{"formula": "trigonal Zr2SnPtSe8", "sg": "P3m1", "xc": "HISS+SOC", "calculated maximum gap around the Fermi energy [eV]": 0.653, "calculated E_gap (HOMO-LUMO) [eV]": 0.653}
{"formula": "monoclinic K2H2FeOF5", "sg": "C2/c", "case": "Sr_K center, site fraction 1/8", "xc": "DFT-PBEsol", "total spin moment per cell [μB]": 19, "maximum site-projected spin moment [μB]": 3.916}